First-principles data

Within AM05, the (1 1 0) surface plane of intermetallic HfTiCu [I4mm] (slab thickness = 10.7 Å) (remark: doubtful: it includes the strain energy of another functional's geometry) is found to have a surface energy σ of 2.31 J/m^2. TaWS4 [P-6m2] was studied in r²SCAN+D3(BJ), where its unit cell dimension a equals 3.245 Å and its unit cell dimension c equals 12.29 Å. Within hybrid DFT (HSE06), SnGe$_{4}$C [Cm] is found to have a computed bandgap of 0.00 eV. Sc2PdPt3Zn3 [Cm] was studied in DFT (r2SCAN), where its atomic volume equals 15.6 Å3/atom. strontium hexafluorotitanate (SrTiF$_{6}$) [Fm$\bar{3}$m] was studied in DFT (r2SCAN) (remark: doubtful), where its hole effective mass (harmonic mean over directions) equals 6.469 m_0. Within DFT-PBEsol, Sr$_{2}$MgS$_{2}$I$_{2}$ [I4/mmm] is found to have a Debye temperature from elastic constants of 229.2 K. Within vdW-DF-cx, intermetallic LaScNi$_{4}$ [P6/mmm] is found to have a N(E) within ~0.4 eV of E$_{F}$ of 0.887 states/eV per atom, a spin polarisation near the Fermi level of -3.96 % and a maximum spin magnetic moment on a single atom of 0.158 Bohr magnetons. The (100) surface of LaRh2SbAs [P4/nmm] (4.4 Å film) was studied in DFT-PBEsol, where its work function φ equals 3.90 eV. The (1 0 0) surface plane of tantalum tungsten carbide Ta$_{4}$WC$_{5}$ [C2/m] (slab thickness = 18.0 Å) was studied in vdW-DF3-opt2, where its N(E) within ~0.2 eV of E$_{F}$ equals 0.380 states/eV per atom. Within r²SCAN+D3(BJ), a neutral Te monovacancy in Hf$_{2}$Se$_{3}$Te [Pm] (supercell size: 24 atoms) is found to have a computed maximum gap around the Fermi energy of 1.044 eV and a computed electronic gap between occupied and empty levels of 0.000 eV. the palladium oxide Pd$_{5}$O$_{8}$ [F$\bar{4}$3m] was studied in DFT-PBEsol, where its polycrystalline Poisson's ratio ν (Hill average) equals 0.393, its longitudinal sound velocity v$_{l}$ (polycrystalline) equals 5.021 km s⁻¹, its polycrystalline shear wave velocity equals 2.105 km s⁻¹ and its Debye temperature from elastic constants equals 304.5 K. Hf substituting for vanadium in B2 VRu [Pm$\bar{3}$m] (1 out of 16) was studied in WC, where its N(E) within ~0.4 eV of E$_{F}$ equals 1.572 states/eV per atom.